Calculated properties

free-standing (100) slab of antipolar orthorhombic (Pbca) HfO2 with 6 cation layers, +1.5% biaxially strained bare slab, indexed to a 10.0 × 5.2 × 5.0 Å cell; r²SCAN+rVV10 (remark: not checked against measurements; it may have no barrier to the lower form; only metastable); ⟨M–O⟩ bond length of 2-coordinated surface O atoms: 1.97 Å; average q_Bader of surface O bound to 2 cations: -1.22 e; ⟨M–O⟩ bond length of 4-coordinated surface O atoms: 2.23 Å; average q_Bader of surface O bound to 4 cations: -1.37 e
vacuum-separated Hf0.5Zr0.5O2 (011) slab containing 8 cation planes and constructed from the non-centrosymmetric orthorhombic structure (space group Pca2_1), polar axis: c, ordering: alternate Hf/Zr planes, positive-face adsorbate: Cl⁻, negative-face adsorbate: H⁺, coverage: 1 of each per 37 Å² cell; r²SCAN+rVV10 (remark: not checked against measurements); mean bond distance from O to its 2 nearest-neighbor cations at the surface the polarization points away from: 2.06 Å; average Bader charge of O bonded to 2 cations at the negative polar face: -1.31 e; mean bond distance from O to its 3 nearest-neighbor cations at the surface the polarization points away from: 2.12 Å; average Bader charge of O bonded to 3 cations at the negative polar face: -1.31 e; mean bond distance to the cations for 2-coordinate OH on the negatively polarised face: 2.21 Å; mean atoms-in-molecules (AIM) charge of OH shared by 2 cations on the negatively poled face: -0.72 e